compound  case  method  fraction of the mode's kinetic energy localized on the defect's Al atom  fractional contribution to the mode's kinetic energy from the larger contributor of 2 nitrogen atoms 1.86 Å from the defect's aluminum  squared amplitude of the normalized mass-weighted eigenvector on a nearby Ga atom (larger value of 2 such atoms)  modal KE fraction (nearby Ga, lower value of 2)  proportion of the vibrational mode's kinetic energy carried by an N neighbour 1.86 Å away from the Al of the defect (lesser share of 2 such neighbours)  fraction of the mode's kinetic energy localized on the defect's N atom
GaN  N–Al complex (N(i)–Al(Ga)), charge +1, Cs symmetry, local vibrational mode: the 5th highest of 6, in a phonon gap  DFT (r2SCAN)  0.46  0.08  0.07  0.07  0.07  0.04